According to PET-OMat-S (machine-learned potential), TlCoCl3 in P63/mmc (-2.4% biaxial strain in the (10-10) plane) has a strain energy per atom of 3.858 meV atom⁻¹ and an average in-plane stress (σxx + σyy)/2 (tensile > 0) of -1.092 GPa.
According to PET-MAD-S 1.6 (machine-learned potential), PbZnAsSb in Cc has a K0 of 48 GPa.
According to OFR2, 3R-NbS2 in R3m (-1% biaxial strain in the (0001) plane) has a mean density of states in a window of roughly ±0.2 eV centred on EF of 0.913 states/eV per atom and an avg. Fermi velocity vF of 2.225 10⁵ m/s.
According to BEEF-vdW, Hf2GaAs3 in P-4m2 has an average volume per atom of 18.9 Å^3/atom.
According to r²SCAN+D3(BJ)-ATM, Hf2TiTe6 in P-3m1 has a mean density of states in a window of roughly ±0.2 eV centred on EF of 0.288 states/eV per atom.
At the SevenNet-l3i5+D3(BJ) (machine-learned potential) level, ZnBeGe2As4 in I-4 (-1% uniaxial strain parallel to [110]) (remark: without LO-TO splitting) shows a maximum zone-center phonon frequency (no LO-TO splitting) of 521 cm⁻¹.
According to rVV10, BiGaO3 in R-3 (remark: doubtful: it relaxed to a cell whose proportions differ from the given one's by over 8%) has a lowest zone-center optical phonon frequency (negative if imaginary) of 103.0 cm⁻¹.
According to r2SCAN, Ag3LiO2 in Amm2 has a density of 7.239 g/cc, a mean distance to the closest neighbouring atom of 2.016 Å, an a of 3.082 Å, a unit-cell parameter b of 7.808 Å, a length of lattice vector c of 6.911 Å and a mean nearest-neighbour (NN) distance of lithium for a coordination number of 3 of 1.854 Å. As measured, Ag3LiO2 (Ibam) has a density of 7.04 g/cm³.
At the PBEsol level, MoV2C2 in R-3m shows a mean density of states in a window of roughly ±0.2 eV centred on EF of 0.755 states/eV per atom, a GH of 138.6 GPa, a modulus of elasticity (Hill average) of 352.6 GPa, an elastic stiffness constant C11 of 489.6 GPa, an elastic stiffness constant C12 of 128.2 GPa and an elastic stiffness constant C13 of 162.1 GPa.
At the HSEsol+SOC level, Ga3K3S3Te2Se in P31m shows a calculated energy gap of 0.00 eV.
At the SevenNet-0 (machine-learned potential) level, Sr5Sb2OTe in P4/mmm (fixed Ba5Sb2OTe cell) shows a lowest zone-center optical phonon frequency (negative if imaginary) of -115.0 cm⁻¹.
According to SevenNet-l3i5 (machine-learned potential), InPO2 in R-3m (remark: doubtful: it relaxed to a cell whose proportions differ from the given one's by over 8%) has a K0 of 105 GPa.